First-principles data

| crystal | case | theory | remark | result |
|---|---|---|---|---|
| the reaction RhCp(CO)2* → Rh(cyclo[CCHCHCHCH])(CO)2* + H* on Rh(211) | - | harmonic transition-state theory on RPBE//rev-vdW-DF2 | an adsorbate's ring lies on the surface, and has nearly left its metal; the barrier may be too low, as DFT didn't follow the whole path; it probably has a faster way to split | log10 of the backward rate constant in s⁻¹ (300 °C, per site at unit coverages) 9.8 |
| N2H4* decomposition to NH2NH* and H* on the (111) face of iridium carrying 3.1 acetylacetonate groups per square nanometer | 1.61 nm² cell, acac: acetylacetonate | harmonic transition-state theory on r2SCAN+rVV10//rev-vdW-DF2 | the same calculation in rev-vdW-DF2 missed its lab check on clean surfaces' barriers; the layer rearranges into a lower form than its reference; the layer rearranges into a higher form than its reference, and a lower one may exist; the layer has a lower arrangement that the search missed; the barrier may be too high, as the path starts above the reactants' lowest state; the search may have missed a lower arrangement of the layer | log10 of the backward rate constant in s⁻¹ (300 °C, per site at unit coverages) 8.7 |
| reaction CH4* → CH3* + H* on Ru(10-15) precovered with 7.4 CH3 per nm² | supercell area of 1.35 nm² | harmonic transition-state theory on RPBE//rev-vdW-DF2 | - | log10 of the backward rate constant in s⁻¹ (300 °C, per site at unit coverages) 10.7; log10 of the reaction probability per collision from the gas (300 °C, if the layer doesn't block it) -16.0 |
| CH2CH* → C2H2* + H* on Si/Ti-terminated Ti5Si3(0001) | - | harmonic transition-state theory on RPBE//rev-vdW-DF2 | the program warned about an electronic state; no saddle, as the path falls straight to the products | log10 of the backward rate constant in s⁻¹ (300 °C, per site at unit coverages) -3.2 |